Calculated properties

Within BEEF-vdW, Ca3Fe2O4Cl2 [I4/mmm] (cell parameters taken from Sr3Fe2O4Cl2) is found to have an average DOS within approximately ±0.4 eV of the Fermi level of 0.317 states/eV per atom, a spin polarization around the Fermi energy of -65.95 % and a maximum local spin moment of 3.185 μ_B.
Within DFT (LDA), AuCu2GeTe4 [P1] is found to have an average DOS within approximately ±0.4 eV of the Fermi level of 0.429 states/eV per atom.
CdSn2S3 [I4/mmm] (ordered I4/mmm structure) was studied in rev-vdW-DF2, where its average DOS within approximately ±0.4 eV of the Fermi level equals 0.088 states/eV per atom.
MnSn6 [Cmcm] was studied in optB86b-vdW, where its average DOS within approximately ±0.4 eV of the Fermi level equals 0.642 states/eV per atom, its spin polarization around the Fermi energy equals -15.32 % and its maximum local spin moment equals 3.370 μ_B.
hafnium dodecaboride [Fm-3m] was studied in WC+SOC, where its average DOS within approximately ±0.4 eV of the Fermi level equals 0.099 states/eV per atom.
Y2Ag2MgGa2 [P1] (P1 order) was studied in DFT-r2SCAN, where its average DOS within approximately ±0.4 eV of the Fermi level equals 0.548 states/eV per atom and its energy relative to the C2/m ordering equals 40.93 meV per atom.
Within DFT (LDA), CoPt2Ni3Si6 [P4mm] (+1% [110] uniaxial strain) is found to have an average DOS within approximately ±0.4 eV of the Fermi level of 0.294 states/eV per atom.
HfTiAu8Zn6 [Cmmm] (+2.4% uniaxial strain along [100]) was studied in mBEEF, where its average DOS within approximately ±0.4 eV of the Fermi level equals 0.419 states/eV per atom.